LAK on r2SCAN geometries run on amorphous indium-gallium oxide (1:1 In:Ga), O atom (of those within 4 Å) whose 1s level changes most at an O vacancy (charge 0) (remark: such values missed their lab check; a learned potential made the glass; some sites may ionize in a larger cell; some sites aren't minima in HSE06; some sites include a lasting rearrangement of the glass) finished: absolute value of C_Q(¹⁷O), averaged over 32 sites = 4.25 MHz, min abs(C_Q) of ¹⁷O over 32 sites = 1.50 MHz, unsigned ¹⁷O QCC (C_Q), max. over 32 sites = 6.51 MHz, spread (1 s.d.) in the absolute value of the nuclear quadrupole coupling constant C_Q of ¹⁷O among 32 sites = 1.31 MHz, mean abs(C_Q) of ¹⁷O over 5 sites coordinated by 3 Ga = 5.45 MHz, average absolute ¹⁷O quadrupole coupling constant C_Q for the 11 sites where O is bonded to 2 In and 1 Ga = 4.70 MHz
HSE06 on r2SCAN geometries run on amorphous indium-zinc oxide (5:1 In:Zn), O atom (of those within 4 Å) whose 1s level changes most at an O vacancy (charge 0) (remark: such values missed their lab check; a learned potential made the glass; most sites may ionize in a larger cell; some sites aren't minima in HSE06; some sites include a lasting rearrangement of the glass) finished: average absolute ¹⁷O quadrupole coupling constant C_Q for the 8 sites where O is bonded to 3 In and 1 Zn = 2.56 MHz, mean abs(C_Q) of ¹⁷O over 4 sites coordinated by 4 In = 2.47 MHz
LAK on r2SCAN geometries run on amorphous gallium-zinc oxide (2:1 Ga:Zn), O atom (of those within 4 Å) whose 1s level changes most at interstitial H (charge -1) (remark: such values missed their lab check; a learned potential made the glass; some sites include a lasting rearrangement of the glass; most sites probably have a lower form) finished: mean abs(C_Q) of ¹⁷O over 7 sites coordinated by 3 Ga = 4.95 MHz, average absolute ¹⁷O quadrupole coupling constant C_Q for the 4 sites where O is bonded to 1 Ga and 2 Zn = 4.23 MHz
LAK on r2SCAN geometries run on amorphous mixed oxide of indium, gallium and zinc in the atomic proportions 1:3:2, O atom (of those within 4 Å) whose 1s level changes most at interstitial H (charge -1) (remark: such values missed their lab check; a learned potential made the glass; some sites aren't minima in HSE06; some sites include a lasting rearrangement of the glass; most sites probably have a lower form) finished: ¹⁷O NQCC magnitude abs(C_Q), averaged over the 3 sites where it is bonded to 1 In, 2 Ga and 1 Zn = 2.15 MHz, ¹⁷O NQCC magnitude abs(C_Q), averaged over the 6 sites where it is bonded to 1 In, 1 Ga and 1 Zn = 3.97 MHz, ¹⁷O NQCC magnitude abs(C_Q), averaged over the 4 sites where it is bonded to 1 In, 1 Ga and 2 Zn = 2.69 MHz
LAK on r2SCAN geometries run on amorphous mixed oxide of indium, gallium and zinc in the atomic proportions 2:1:3, hydroxyl's O at interstitial H (charge -1; with two electrons trapped on metals) (remark: such values missed their lab check; a learned potential made the glass; most sites may ionize in a larger cell; some sites aren't minima in HSE06; most sites include a lasting rearrangement of the glass; most sites are probably less stable than at charge +1) finished: absolute value of C_Q(¹⁷O), averaged over 29 sites = 5.21 MHz, min abs(C_Q) of ¹⁷O over 29 sites = 1.58 MHz, unsigned ¹⁷O QCC (C_Q), max. over 29 sites = 7.89 MHz, spread (1 s.d.) in the absolute value of the nuclear quadrupole coupling constant C_Q of ¹⁷O among 29 sites = 1.47 MHz, average absolute ¹⁷O quadrupole coupling constant C_Q for the 5 sites where O is bonded to 2 In and 1 Zn = 4.52 MHz, average absolute ¹⁷O quadrupole coupling constant C_Q for the 6 sites where O is bonded to 1 In and 2 Zn = 5.90 MHz